Computed values

Formula; Symmetry; Method; Result
Nb4Cr5MnFe2; Amm2, orthorhombic; r²SCAN; "mean atoms-in-molecules (AIM) charge on Nb 0.74 e; mean atoms-in-molecules (AIM) charge on Cr -0.21 e; mean atoms-in-molecules (AIM) charge on Mn -0.55 e; mean atoms-in-molecules (AIM) charge on Fe -0.67 e"
Sc6IrGa3; P21/m; r²SCAN; "mean atoms-in-molecules (AIM) charge on Sc 1.34 e; mean atoms-in-molecules (AIM) charge on Ir -2.81 e; mean atoms-in-molecules (AIM) charge on Ga -1.74 e"
Sr2Rh3PdSb4; P-4m2, tetragonal; r²SCAN; "mean atoms-in-molecules (AIM) charge on Sr 1.42 e; mean atoms-in-molecules (AIM) charge on Rh -0.80 e; mean atoms-in-molecules (AIM) charge on Pd -0.56 e; mean atoms-in-molecules (AIM) charge on Sb 0.03 e"
SrAu2Al2; I4/mmm, tetragonal; r²SCAN; "mean atoms-in-molecules (AIM) charge on Sr 1.43 e; mean atoms-in-molecules (AIM) charge on Au -2.34 e; mean atoms-in-molecules (AIM) charge on Al 1.63 e"
Ba3Pd3Zn; Cmcm, orthorhombic; r²SCAN; "mean atoms-in-molecules (AIM) charge on Ba 1.11 e; mean atoms-in-molecules (AIM) charge on Pd -1.09 e; mean atoms-in-molecules (AIM) charge on Zn -0.08 e"
Ra3CaSn2O6; P-3m1, trigonal; r²SCAN; "mean atoms-in-molecules (AIM) charge on Ra 1.56 e; mean atoms-in-molecules (AIM) charge on Ca 1.57 e; mean atoms-in-molecules (AIM) charge on Sn 1.14 e; mean atoms-in-molecules (AIM) charge on O -1.42 e"
CsHgCdF6; C2/m; r²SCAN; "mean atoms-in-molecules (AIM) charge on Cs 0.95 e; mean atoms-in-molecules (AIM) charge on Hg 1.58 e; mean atoms-in-molecules (AIM) charge on Cd 1.52 e; mean atoms-in-molecules (AIM) charge on F -0.68 e"
Li5InCl8; F-43m, cubic; r²SCAN; "mean atoms-in-molecules (AIM) charge on Li 0.91 e; mean atoms-in-molecules (AIM) charge on In 1.72 e; mean atoms-in-molecules (AIM) charge on Cl -0.78 e"
NbPt12Sn3; P4/mmm, tetragonal; r²SCAN; "mean atoms-in-molecules (AIM) charge on Nb 1.77 e; mean atoms-in-molecules (AIM) charge on Pt -0.45 e; mean atoms-in-molecules (AIM) charge on Sn 1.20 e"
Y11Mg9Zn4; Cmmm; r²SCAN; "mean atoms-in-molecules (AIM) charge on Y 1.19 e; mean atoms-in-molecules (AIM) charge on Mg -0.34 e; mean atoms-in-molecules (AIM) charge on Zn -2.45 e"
Li3Fe2RhO6; C2/m; r2SCAN+U; "mean atoms-in-molecules (AIM) charge on Li 0.91 e; mean atoms-in-molecules (AIM) charge on Fe 1.86 e; mean atoms-in-molecules (AIM) charge on Rh 1.28 e; mean atoms-in-molecules (AIM) charge on O -1.29 e"
Ba7In2SbN2; Cmmm; r2SCAN+rVV10; "mean atoms-in-molecules (AIM) charge on Ba 1.18 e; mean atoms-in-molecules (AIM) charge on In -1.30 e; mean atoms-in-molecules (AIM) charge on Sb -1.92 e; mean atoms-in-molecules (AIM) charge on N -1.86 e"